1. amorphous multicomponent oxide with In, Ga and Zn cations in a mole ratio of 1:1:4, Zn atom (bonded to 4 O at 1.95 to 1.96 Å), quenched sample no. 5, free of defects: LAK on r²SCAN geometries (remark: such values missed their lab check; a learned potential made the glass) QCC C_Q for Zn-67 -12.6 MHz
2. amorphous In-Zn mixed oxide with a molar In-to-Zn ratio of 1:1, Zn atom (neighbours O at 1.82, 1.90 and 1.93 Å; nearest metal In at 3.02 Å; 2.03 Å from the defect) at an O vacancy (charge +2; the missing O was bonded to 1 In and 2 Zn; nearest metals Zn at 2.0 Å, In at 2.1 Å, Zn at 2.4 Å, Zn at 3.4 Å and Zn at 3.4 Å): HSE06 on r²SCAN geometries (remark: such values missed their lab check; a learned potential made the glass; includes a lasting rearrangement of the glass) QCC C_Q for Zn-67 56.1 MHz, electric-field-gradient (EFG) asymmetry η 0.54
3. amorphous multicomponent oxide with In, Ga and Zn cations in a mole ratio of 2:1:3, Zn atom (bonded to 5 O; 3.33 Å from the defect) at an O vacancy (charge +2; the missing O was bonded to 1 In, 1 Ga and 2 Zn; nearest metals Zn at 2.1 Å, Zn at 2.3 Å, In at 2.4 Å, Ga at 2.4 Å and Zn at 3.3 Å): LAK on r²SCAN geometries (remark: such values missed their lab check; a learned potential made the glass) QCC C_Q for Zn-67 -19.6 MHz
4. amorphous In-Zn oxide (In:Zn = 1:5), Zn atom (bonded to 4 O; 3.63 Å from the defect) at an O vacancy (charge +2; the missing O was bonded to 3 In and 1 Zn; nearest metals In at 2.3 Å, In at 2.4 Å, In at 2.7 Å, Zn at 2.8 Å and Zn at 3.2 Å): LAK on r²SCAN geometries (remark: such values missed their lab check; a learned potential made the glass; the sign means little, as η is near 1) QCC C_Q for Zn-67 -10.9 MHz
5. amorphous Ga-Zn oxide (Ga:Zn = 1:1), Zn atom (bonded to 4 O; 3.47 Å from the defect) (the higher in coupling of 2 such) at an O vacancy holding one H (charge -1; as H on metal; the missing O was bonded to 2 Ga and 1 Zn; nearest metals Ga at 1.2 Å, Ga at 1.8 Å, Zn at 2.1 Å, Ga at 3.4 Å and Ga at 3.7 Å): r2SCAN meta-GGA (remark: such values missed their lab check; a learned potential made the glass; metals trap two of the electrons) QCC C_Q for Zn-67 13.9 MHz, electric-field-gradient (EFG) asymmetry η 0.83
6. amorphous In-Zn mixed oxide with a molar In-to-Zn ratio of 2:1, Zn atom (bonded to 4 O; 3.61 Å from the defect) at an O vacancy with one H 3.7 Å away (charge -1; as H on metal; the missing O was bonded to 1 In and 2 Zn; the metals nearest to the vacant site are Zn at 1.7 Å, In at 1.8 Å, Zn at 1.8 Å, Zn at 3.0 Å and In at 3.4 Å): HSE06 on r²SCAN geometries (remark: such values missed their lab check; a learned potential made the glass; it may ionize in a larger cell; metals trap two of the electrons, and in HSE06 such forms are almost never as stable as charge +1) QCC C_Q for Zn-67 13.9 MHz
7. amorphous Ga-Zn oxide (Ga:Zn = 2:1), Zn atom (bonded to 4 O; 3.28 Å from the defect) at an O vacancy holding two H (charge +2; as one H on metal and a hydroxyl; the missing O was bonded to 2 Ga and 2 Zn; nearest metals Ga at 1.9 Å, Zn at 1.9 Å, Ga at 2.4 Å, Zn at 2.5 Å and Zn at 3.3 Å): LAK on r²SCAN geometries (remark: such values missed their lab check; a learned potential made the glass; the sign means little, as η is near 1) QCC C_Q for Zn-67 16.9 MHz
8. amorphous multicomponent oxide with In, Ga and Zn cations in a mole ratio of 1:3:2, Zn atom (bonded to 5 O; 3.68 Å from the defect) at an O vacancy holding one H (charge +1; as H on metal; the missing O was bonded to 2 In, 1 Ga and 1 Zn; nearest metals In at 2.0 Å, Zn at 2.1 Å, In at 2.4 Å, Ga at 3.0 Å and Ga at 3.3 Å): LAK on r²SCAN geometries (remark: such values missed their lab check; a learned potential made the glass) QCC C_Q for Zn-67 27.6 MHz
9. amorphous multicomponent oxide with In, Ga and Zn cations in a mole ratio of 3:1:2, Zn atom (bonded to 4 O; 3.42 Å from the defect) at an O vacancy (charge +2; the missing O was bonded to 2 In, 1 Ga and 1 Zn; nearest metals In at 1.9 Å, Ga at 2.0 Å, In at 2.6 Å, In at 2.9 Å and Zn at 3.2 Å): LAK on r²SCAN geometries (remark: such values missed their lab check; a learned potential made the glass; includes a lasting rearrangement of the glass; the sign means little, as η is near 1) QCC C_Q for Zn-67 5.2 MHz
10. amorphous multicomponent oxide with In, Ga and Zn cations in a mole ratio of 2:3:1, Zn atom (bonded to 4 O; to 5 O without the defect; 3.03 Å from the defect) at interstitial H (charge -1; as a hydroxyl; nearest metals In at 2.3 Å, Ga at 2.5 Å, Ga at 2.6 Å, Ga at 2.7 Å and Zn at 3.0 Å): HSE06 on r²SCAN geometries (remark: such values missed their lab check; a learned potential made the glass; metals trap two of the electrons, and in HSE06 such forms are almost never as stable as charge +1; includes a lasting rearrangement of the glass) QCC C_Q for Zn-67 25.7 MHz
11. amorphous multicomponent oxide with In, Ga and Zn cations in a mole ratio of 5:1:3, Zn atom (bonded to 4 O; 3.65 Å from the defect) at an O vacancy (charge +2; the missing O was bonded to 1 In, 1 Ga and 1 Zn; nearest metals Ga at 1.8 Å, Zn at 2.1 Å, In at 2.4 Å, Zn at 3.3 Å and In at 3.4 Å): HSE06 on r²SCAN geometries (remark: such values missed their lab check; a learned potential made the glass) QCC C_Q for Zn-67 -32.0 MHz
12. amorphous Ga-Zn mixed oxide with a molar Ga-to-Zn ratio of 1:2, Zn atom (bonded to 3 O; to 4 O without the defect; 2.82 Å from the defect) at an O vacancy with one H 3.8 Å away (charge -1; as H on metal; the missing O was bonded to 2 Ga and 1 Zn; the metals nearest to the vacant site are Zn at 1.7 Å, Ga at 1.8 Å, Zn at 2.1 Å, Zn at 2.4 Å and Zn at 2.8 Å): LAK on r²SCAN geometries (remark: such values missed their lab check; a learned potential made the glass; metals trap two of the electrons, and in HSE06 such forms are almost never as stable as charge +1) QCC C_Q for Zn-67 55.8 MHz
13. amorphous In-Zn mixed oxide with a molar In-to-Zn ratio of 1:3, Zn atom (bonded to 4 O; 3.13 Å from the defect) at an O vacancy holding one H (charge +1; as H on metal; the missing O was bonded to 2 In and 2 Zn; nearest metals Zn at 1.9 Å, Zn at 2.2 Å, In at 2.4 Å, In at 2.4 Å and Zn at 3.1 Å): HSE06 on r²SCAN geometries (remark: such values missed their lab check; a learned potential made the glass) QCC C_Q for Zn-67 -20.2 MHz
14. low-density amorphous InGaZnO4 (5.53 g/cm³), Zn atom (neighbours O at 1.94, 1.97, 1.99 and 2.10 Å; nearest metal Zn at 2.93 Å; 3.66 Å from the defect) at interstitial H (charge +1; as a hydroxyl; nearest metals Ga at 2.3 Å, Zn at 2.3 Å, Zn at 2.7 Å, Ga at 2.8 Å and In at 3.0 Å): HSE06 on r²SCAN geometries (remark: such values missed their lab check; a learned potential made the glass; the sign means little, as η is near 1) QCC C_Q for Zn-67 21.6 MHz, electric-field-gradient (EFG) asymmetry η 0.97
15. amorphous Ga-Zn oxide (Ga:Zn = 1:5), Zn atom (bonded to 4 O; 3.93 Å from the defect) at an O vacancy holding one H (charge +1; as H on metal; the missing O was bonded to 1 Ga and 2 Zn; nearest metals Zn at 1.7 Å, Zn at 1.9 Å, Ga at 2.4 Å, Zn at 2.8 Å and Zn at 2.8 Å): LAK on r²SCAN geometries (remark: such values missed their lab check; a learned potential made the glass) QCC C_Q for Zn-67 34.8 MHz
16. amorphous In-Zn mixed oxide with a molar In-to-Zn ratio of 1:2, Zn atom (bonded to 4 O; to 5 O without the defect; 3.80 Å from the defect) at interstitial H (charge -1; as a hydroxyl; nearest metals Zn at 2.4 Å, Zn at 2.4 Å, Zn at 2.4 Å, Zn at 2.4 Å and In at 2.5 Å): LAK on r²SCAN geometries (remark: such values missed their lab check; a learned potential made the glass; it may ionize in a larger cell; metals trap two of the electrons, and in HSE06 such forms are almost never as stable as charge +1) QCC C_Q for Zn-67 -35.5 MHz